{"compound": "HfPdNiAl", "space_group": "F-43m, cubic", "method": "TPSS", "energy of formation [eV/atom]": -0.7}
{"compound": "Hf2SSe3", "space_group": "P-1", "method": "rVV10", "energy of formation [eV/atom]": -1.4}
{"compound": "Mg2PbS3", "space_group": "P-3m1, trigonal", "method": "SCAN+rVV10", "energy of formation [eV/atom]": -1.3}
{"compound": "ScNiSn", "space_group": "F-43m, cubic", "method": "PBEsol", "energy of formation [eV/atom]": -0.7}
{"compound": "Ti2WIn", "space_group": "P4/mmm, tetragonal", "method": "PET-OMat-S (machine-learned potential)", "energy of formation [eV/atom]": -0.2}
{"compound": "ordered W0.5Mo0.5Ru", "space_group": "I4/mmm, tetragonal", "method": "HSE06", "remark": "doubtful: it includes the strain energy of another functional's geometry", "energy of formation [eV/atom]": 0.1}
{"compound": "Pb2HgZnTe4", "space_group": "Pmm2, orthorhombic", "method": "N12", "energy of formation [eV/atom]": -0.1}
{"compound": "KNa3Pt2H4", "space_group": "P-4m2, tetragonal", "method": "PBEsol", "energy of formation [eV/atom]": -0.2}
{"compound": "BAl3P3As", "space_group": "Pm, monoclinic", "method": "HSE06", "energy of formation [eV/atom]": -0.4}
{"compound": "Zr2SnN", "space_group": "R3m, rhombohedral", "method": "OFR2", "energy of formation [eV/atom]": -1.3}
{"compound": "Ag4Cu4BiSb3", "space_group": "P-43m, cubic", "method": "r2SCAN", "energy of formation [eV/atom]": 0.1}
{"compound": "SrHfF6", "space_group": "Fm-3m, cubic", "system": "started as Fm-3m", "method": "MS0", "energy of formation [eV/atom]": -3.9}
{"compound": "MgZn3S2Se2", "space_group": "Pm", "method": "PET-MAD-S 1.6 (machine-learned potential)", "energy of formation [eV/atom]": -1.1}
{"compound": "CaHgNi4", "space_group": "F-43m, cubic", "method": "LDA", "remark": "doubtful: it includes the strain energy of another functional's geometry", "energy of formation [eV/atom]": -0.2}
{"compound": "C3Si5", "space_group": "R3m, rhombohedral", "method": "optB88-vdW", "remark": "doubtful: it includes the strain energy of another functional's geometry", "energy of formation [eV/atom]": 0.1}
{"compound": "NaIrS2", "space_group": "R-3m, rhombohedral", "method": "MACE-MPA-0+D3(BJ) (machine-learned potential)", "energy of formation [eV/atom]": -0.8}
{"compound": "NbAuIn2", "space_group": "P4/mmm, tetragonal", "method": "PBEsol", "energy of formation [eV/atom]": -0.1}
{"compound": "Hg4BeSe4Te", "space_group": "Imm2, orthorhombic", "method": "PBEsol", "energy of formation [eV/atom]": -0.2}
{"compound": "InGa2Al3P6", "space_group": "P3m1, trigonal", "method": "HSE06", "energy of formation [eV/atom]": -0.6}
{"compound": "Zn3HgS2Se2", "space_group": "C2, monoclinic", "method": "HSE06", "energy of formation [eV/atom]": -0.8}
{"compound": "ZrNbMoN3", "space_group": "P-3m1, trigonal", "method": "r2SCAN+rVV10", "energy of formation [eV/atom]": -1.2}
{"compound": "CuAl3P2Te2", "space_group": "P-4m2, tetragonal", "method": "PET-OMat-S+D3(BJ) (machine-learned potential)", "energy of formation [eV/atom]": -0.4}
{"compound": "Zr5Ir", "space_group": "Cmmm, orthorhombic", "method": "r2SCAN+SOC", "energy of formation [eV/atom]": -0.3}
{"compound": "In2AlP2As", "space_group": "I-4m2, tetragonal", "method": "SCAN", "remark": "doubtful: it includes the strain energy of another functional's geometry", "energy of formation [eV/atom]": -0.4}